{"formula": "Re_3/h-BN monolayer", "case": "most stable cluster geometry obtained, surface reaction not included", "xc": "PBEsol", "remark": "the same calculation in r2SCAN+rVV10 missed its lab check", "binding energy per atom relative to isolated adatoms (positive = bound) [eV]": 3.49, "dissociation energy for loss of one atom as an isolated adatom [eV]": 4.89, "formation energy per metal atom (reference: bulk metal) [eV]": 5.20, "average binding energy per atom of the supported cluster, free-atom reference (positive = bound) [eV]": 3.59}
{"formula": "cluster of 5 In atoms on bare CoSi2(111) ending in Si-Co-Si", "case": "most stable cluster geometry obtained, surface reaction not included", "xc": "RPBE", "remark": "the same calculation in r2SCAN+rVV10 missed its lab check; a much lower form may have been missed; a larger cell may hold a lower, longer shape; a cluster changed between flat and heaped in this method; the flat form may be barely stable, or a saddle; the heaped form may be barely stable, or a saddle; the flat form isn't level", "binding energy per atom relative to isolated adatoms (positive = bound) [eV]": -0.29, "dissociation energy for loss of one atom as an isolated adatom [eV]": -1.07, "average binding energy per atom of the supported cluster, free-atom reference (positive = bound) [eV]": 2.37, "fragmentation energy, N → 3 + 2 atoms, both fragments adsorbed [eV]": -1.14}
{"formula": "Bi_5 adsorbed on pristine rutile TiO2(110)", "case": "most stable cluster geometry obtained, surface reaction not included", "xc": "r2SCAN+rVV10", "remark": "this method missed its lab check; depends on the slab's thickness", "binding energy per atom relative to isolated adatoms (positive = bound) [eV]": 1.32, "dissociation energy for loss of one atom as an isolated adatom [eV]": 1.50, "average binding energy per atom of the supported cluster, free-atom reference (positive = bound) [eV]": 2.26, "fragmentation energy, N → 3 + 2 atoms, both fragments adsorbed [eV]": 1.67}
{"formula": "a 2-atom Re cluster on W(110), with half a layer of O in threefold hollows (2×1)", "case": "lowest form found, including any reaction with the surface", "xc": "RPBE", "remark": "the same calculation in r2SCAN+rVV10 missed its lab check; it reacts with the surface, and a lower structure may well be missing", "binding energy per atom relative to isolated adatoms (positive = bound) [eV]": 1.32, "formation energy per metal atom (reference: bulk metal) [eV]": 1.72, "average binding energy per atom of the supported cluster, free-atom reference (positive = bound) [eV]": 5.32}
{"formula": "a 2-atom W cluster on bare Si(100), with buckled dimers (p(2×2))", "case": "lowest form found, unreacted with the surface", "xc": "PBEsol", "remark": "the same calculation in r2SCAN+rVV10 missed its lab check; may include a change of the surface itself; the intact adatom is only metastable; rests on an intact structure that is metastable against reacting with the surface", "binding energy per atom relative to isolated adatoms (positive = bound) [eV]": 0.23, "dissociation energy for loss of one atom as an isolated adatom [eV]": 0.46}
{"formula": "Ti_4 on single-layer MoSe2", "case": "most stable cluster geometry obtained, surface reaction not included", "xc": "PBEsol", "remark": "the same calculation in r2SCAN+rVV10 missed its lab check; rests on an intact structure that is metastable against reacting with the surface", "binding energy per atom relative to isolated adatoms (positive = bound) [eV]": 1.40, "dissociation energy for loss of one atom as an isolated adatom [eV]": 1.10, "formation energy per metal atom (reference: bulk metal) [eV]": 1.93, "average binding energy per atom of the supported cluster, free-atom reference (positive = bound) [eV]": 3.90, "fragmentation energy, N → 2 + 2 atoms, both fragments adsorbed [eV]": 2.86}
{"formula": "Rh(111)-supported Re2 cluster", "case": "most stable cluster geometry obtained, surface reaction not included", "xc": "PBEsol", "remark": "the same calculation in r2SCAN+rVV10 missed its lab check", "binding energy per atom relative to isolated adatoms (positive = bound) [eV]": 0.43, "dissociation energy for loss of one atom as an isolated adatom [eV]": 0.87, "formation energy per metal atom (reference: bulk metal) [eV]": 2.26, "average binding energy per atom of the supported cluster, free-atom reference (positive = bound) [eV]": 6.52}
{"formula": "Cu2 cluster adsorbed on the clean (001) surface of monoclinic WO3", "case": "most stable cluster geometry obtained, surface reaction not included", "xc": "r2SCAN+rVV10", "remark": "this method missed its lab check", "binding energy per atom relative to isolated adatoms (positive = bound) [eV]": -0.38, "dissociation energy for loss of one atom as an isolated adatom [eV]": -0.77, "formation energy per metal atom (reference: bulk metal) [eV]": 1.02, "average binding energy per atom of the supported cluster, free-atom reference (positive = bound) [eV]": 3.11}
{"formula": "Ru_3/4H-SiC(0001) with each topmost Si atom capped by one H", "case": "lowest energy found, reactions with the surface allowed", "xc": "rev-vdW-DF2", "remark": "the same calculation in r2SCAN+rVV10 missed its lab check; it reacts with the surface, and a lower structure may well be missing", "binding energy per atom relative to isolated adatoms (positive = bound) [eV]": 0.55}
{"formula": "a 3-atom Zn cluster on β-Si3N4(10-10) with 4.5 NH2 and 4.5 NH per nm²", "case": "lowest form found, unreacted with the surface", "xc": "PBEsol", "remark": "the same calculation in r2SCAN+rVV10 missed its lab check", "binding energy per atom relative to isolated adatoms (positive = bound) [eV]": 0.29, "dissociation energy for loss of one atom as an isolated adatom [eV]": 0.68, "formation energy per metal atom (reference: bulk metal) [eV]": 1.19, "average binding energy per atom of the supported cluster, free-atom reference (positive = bound) [eV]": 0.40}
{"formula": "Ni_3 on clean InP(110)", "case": "lowest energy found, reactions with the surface allowed", "xc": "PBEsol", "remark": "the same calculation in r2SCAN+rVV10 missed its lab check; an atom lies within the surface; it reacts with the surface, and a lower structure may well be missing", "binding energy per atom relative to isolated adatoms (positive = bound) [eV]": 0.51}
{"formula": "Fe_6 on clean GaAs(110)", "case": "most stable cluster geometry obtained, surface reaction not included", "xc": "PBEsol", "remark": "the same calculation in r2SCAN+rVV10 missed its lab check; a larger cell may hold a lower, longer shape; rests on an intact structure that is metastable against reacting with the surface; a cluster reacted with the surface in this method; the flat form may be barely stable, or a saddle; its magnetic state differs between methods; the flat form isn't level", "binding energy per atom relative to isolated adatoms (positive = bound) [eV]": 0.61, "dissociation energy for loss of one atom as an isolated adatom [eV]": 0.89, "formation energy per metal atom (reference: bulk metal) [eV]": 1.54, "average binding energy per atom of the supported cluster, free-atom reference (positive = bound) [eV]": 4.12, "fragmentation energy, N → 3 + 3 atoms, both fragments adsorbed [eV]": -1.21}
{"formula": "a 3-atom Zn cluster on Co(0001)", "case": "lowest form found, unreacted with the surface", "xc": "r2SCAN+rVV10", "remark": "this method missed its lab check; a much lower form may have been missed", "binding energy per atom relative to isolated adatoms (positive = bound) [eV]": 0.04, "dissociation energy for loss of one atom as an isolated adatom [eV]": 0.13, "formation energy per metal atom (reference: bulk metal) [eV]": -0.11, "average binding energy per atom of the supported cluster, free-atom reference (positive = bound) [eV]": 1.80}
{"formula": "2-atom Sb nanocluster on a single-layer 1T-HfS2 nanosheet", "case": "most stable cluster geometry obtained, surface reaction not included", "xc": "r2SCAN+rVV10", "remark": "this method missed its lab check", "binding energy per atom relative to isolated adatoms (positive = bound) [eV]": 1.10, "dissociation energy for loss of one atom as an isolated adatom [eV]": 2.20, "average binding energy per atom of the supported cluster, free-atom reference (positive = bound) [eV]": 1.58}
{"formula": "Ag(111)-supported Mg5 cluster", "case": "most stable cluster geometry obtained, surface reaction not included", "xc": "PBEsol", "remark": "the same calculation in r2SCAN+rVV10 missed its lab check", "binding energy per atom relative to isolated adatoms (positive = bound) [eV]": 0.08, "dissociation energy for loss of one atom as an isolated adatom [eV]": 0.21, "formation energy per metal atom (reference: bulk metal) [eV]": 0.02, "average binding energy per atom of the supported cluster, free-atom reference (positive = bound) [eV]": 1.70, "fragmentation energy, N → 3 + 2 atoms, both fragments adsorbed [eV]": 0.30}
{"formula": "a 5-atom Mn cluster on Pt(111)", "case": "lowest form found, unreacted with the surface", "xc": "r2SCAN+rVV10", "remark": "this method missed its lab check; the program warned about an electronic state", "binding energy per atom relative to isolated adatoms (positive = bound) [eV]": -0.10, "dissociation energy for loss of one atom as an isolated adatom [eV]": -0.10, "average binding energy per atom of the supported cluster, free-atom reference (positive = bound) [eV]": 4.17, "fragmentation energy, N → 3 + 2 atoms, both fragments adsorbed [eV]": -0.13}
{"formula": "6-atom Zn nanocluster on the clean (10-10) face of wurtzite-type ZnO", "case": "most stable cluster geometry obtained, surface reaction not included", "xc": "r2SCAN+rVV10", "remark": "this method missed its lab check; a larger cell may hold a lower, longer shape", "binding energy per atom relative to isolated adatoms (positive = bound) [eV]": 0.12, "dissociation energy for loss of one atom as an isolated adatom [eV]": 0.12, "formation energy per metal atom (reference: bulk metal) [eV]": 0.48, "average binding energy per atom of the supported cluster, free-atom reference (positive = bound) [eV]": 1.21, "fragmentation energy, N → 4 + 2 atoms, both fragments adsorbed [eV]": 0.60, "fragmentation energy, N → 3 + 3 atoms, both fragments adsorbed [eV]": 1.04}